Calculations on Au₈Ag₂Ni (C2/m, no. 12) with r2SCAN yield an unsigned on-site spin magnetic moment (Ni, w/ SOC) of 0.43 Bohr magnetons.
Calculations on RaLa2FeS5 (I4/mcm) with r2SCAN yield an unsigned on-site spin magnetic moment (Fe, w/ SOC) of 3.25 Bohr magnetons.